DFT results

| Compound | Space group | Case | Theory | Result |
|---|---|---|---|---|
| Zr2SnSiTe2 | P-4m2 | neutral Sn vacancy (VSn), 24-atom cell | r²SCAN | average nearest-neighbor outward relaxation at the defect site -0.052 Å; maximum atomic displacement in the host lattice 0.080 Å |
| W5Mo3 | R32 | (10-10) facet, 10.2 Å film | MACE-MPA-0 (machine-learned potential) | surface energy 3.2 J m-2 |